With r2SCAN, we obtain for Cs3RbPd2Te4 (C2) (remark: doubtful) an average electronic part of the relative permittivity of 6.512 and a polarization-averaged long-wavelength refractive index of 2.552. Calculations on Al4P3As (R3m) with RS-DDH yield a calculated minimum direct energy gap of 3.064 eV.